Calculated properties

crystal	case	functional	remark	initial-state O 1s core-level binding energy shift relative to the O average in the defect-free film [eV]	defect-induced initial-state shift in the O 1s binding energy of the same atom [eV]
amorphous InGaZnO4 (a-InGaZnO4)	O atom (bonded to 3 In; 2.80 Å from the defect) at an O vacancy (charge +2; the missing O was bonded to 3 In and 1 Ga; nearest metals Ga at 2.2 Å, In at 2.2 Å, In at 2.3 Å, In at 2.6 Å and Ga at 3.4 Å)	r2SCAN	not checked against measurements; a learned potential made the glass; without the cell's charged background, about 0.2 eV higher per unit of positive charge; with the core hole its sign may differ	0.08	0.36
gallium zinc oxide (amorphous, 1 Ga per 1 Zn)	O atom (bonded to 2 Ga and 2 Zn; 3.59 Å from the defect) at an O vacancy holding two H (charge +2; as one H on metal and a hydroxyl; the missing O was bonded to 2 Ga and 2 Zn; nearest metals Ga at 1.8 Å, Zn at 2.6 Å, Zn at 2.9 Å, Ga at 3.0 Å and Zn at 3.1 Å)	r2SCAN	not checked against measurements; a learned potential made the glass; without the cell's charged background, about 0.2 eV higher per unit of positive charge; with the core hole its sign may differ	0.37	0.27
amorphous In-Ga-Zn oxide (In:Ga:Zn = 1:1:2)	O atom (bonded to 1 In, 1 Ga and 1 Zn; 3.07 Å from the defect) at an O vacancy holding one H (charge +1; as H on metal; the missing O was bonded to 1 In and 2 Zn; nearest metals Zn at 1.8 Å, Zn at 1.9 Å, In at 2.8 Å, Zn at 2.8 Å and Zn at 3.3 Å)	r2SCAN	not checked against measurements; a learned potential made the glass; without the cell's charged background, about 0.2 eV higher per unit of positive charge; with the core hole its sign may differ	0.34	-0.02
amorphous mixed oxide of indium, gallium and zinc in the atomic proportions 3:1:2	O atom (bonded to 2 In and 2 Zn; 2.72 Å from the defect) at interstitial H (charge -1; as H on metal; nearest metals In at 1.8 Å, In at 2.0 Å, In at 2.8 Å, In at 3.0 Å and In at 3.4 Å)	r2SCAN	not checked against measurements; a learned potential made the glass; usually not the lowest form at this charge; includes a lasting rearrangement of the glass; without the cell's charged background, about 0.2 eV higher per unit of positive charge; with the core hole its sign may differ	-0.34	-0.28
amorphous In-Ga-Zn oxide (In:Ga:Zn = 1:3:2)	O atom (bonded to 2 Ga and 1 Zn; 3.04 Å from the defect) at interstitial H (charge -1; as a hydroxyl; nearest metals Ga at 2.4 Å, Zn at 2.6 Å, In at 2.9 Å, Zn at 3.0 Å and Zn at 3.0 Å)	r2SCAN	not checked against measurements; a learned potential made the glass; metals trap two of the electrons, and in HSE06 such forms are almost never as stable as charge +1; includes a lasting rearrangement of the glass; without the cell's charged background, about 0.2 eV higher per unit of positive charge; with the core hole its sign may differ	0.12	-0.04